P63/mmc Ti3AlC2(0001) on I4/mcm FeSn2(110)
functional: r2SCAN+rVV10
interface separation energy: 3.38 J m-2
minimum interfacial distance: 2.70 Å
work function difference (Ti3AlC2 minus FeSn2): 0.321 eV

tetragonal B2AsP (I-42d), (102) surface
functional: r2SCAN+rVV10
surface formation energy: 2.04 J m-2